First-principles data

At the r²SCAN+rVV10 level, Tl₂OsBr₄Cl₂ [No. 12] shows a mean net atomic charge of Tl from Bader analysis of 0.74 e, a mean net atomic charge of Os from Bader analysis of 1.27 e, a mean net atomic charge of Br from Bader analysis of -0.44 e and a mean net atomic charge of Cl from Bader analysis of -0.49 e. According to r2SCAN, MoPt₆Zn [No. 123] has a mean net atomic charge of Mo from Bader analysis of 1.31 e, a mean net atomic charge of Pt from Bader analysis of -0.34 e and a mean net atomic charge of Zn from Bader analysis of 0.76 e. At the r2SCAN level, Hg₂V₂O₇ [No. 62] shows a mean net atomic charge of Hg from Bader analysis of 1.15 e, a mean net atomic charge of V from Bader analysis of 2.30 e and a mean net atomic charge of O from Bader analysis of -0.99 e. At the r2SCAN level, ErCo₉Si₂ [No. 141] shows a mean net atomic charge of Er from Bader analysis of 1.69 e, a mean net atomic charge of Co from Bader analysis of -0.22 e and a mean net atomic charge of Si from Bader analysis of 0.15 e. According to r2SCAN, O3-type NaCrS2 [R-3m] has a mean net atomic charge of Na from Bader analysis of 0.86 e, a mean net atomic charge of Cr from Bader analysis of 1.43 e and a mean net atomic charge of S from Bader analysis of -1.14 e. At the r2SCAN level, Rh₂Pt₈Zn [No. 12] shows a mean net atomic charge of Rh from Bader analysis of 0.24 e, a mean net atomic charge of Pt from Bader analysis of -0.16 e and a mean net atomic charge of Zn from Bader analysis of 0.80 e. According to r2SCAN, La₂TiPt₃Si₄ [No. 115] has a mean net atomic charge of La from Bader analysis of 1.60 e, a mean net atomic charge of Ti from Bader analysis of 1.30 e, a mean net atomic charge of Pt from Bader analysis of -1.82 e and a mean net atomic charge of Si from Bader analysis of 0.24 e. At the r²SCAN+U level, manganese(III) carbonate (Mn₂(CO₃)₃) [No. 2] shows a mean net atomic charge of Mn from Bader analysis of 1.94 e, a mean net atomic charge of C from Bader analysis of 2.41 e and a mean net atomic charge of O from Bader analysis of -1.23 e. According to r2SCAN, TlCrOsO₆ [No. 149] has a mean net atomic charge of Tl from Bader analysis of 1.65 e, a mean net atomic charge of Cr from Bader analysis of 1.95 e, a mean net atomic charge of Os from Bader analysis of 2.51 e and a mean net atomic charge of O from Bader analysis of -1.02 e. According to r2SCAN, Ca₂Au₄Al₅ [No. 69] has a mean net atomic charge of Ca from Bader analysis of 1.43 e, a mean net atomic charge of Au from Bader analysis of -2.26 e and a mean net atomic charge of Al from Bader analysis of 1.24 e. According to r2SCAN, CaRh₃B₂ [No. 191] has a mean net atomic charge of Ca from Bader analysis of 1.37 e, a mean net atomic charge of Rh from Bader analysis of -0.42 e and a mean net atomic charge of B from Bader analysis of -0.05 e. At the r2SCAN level, Zr6ZnAs2 [P-62m] shows a mean net atomic charge of Zr from Bader analysis of 0.92 e, a mean net atomic charge of Zn from Bader analysis of -1.75 e and a mean net atomic charge of As from Bader analysis of -1.89 e.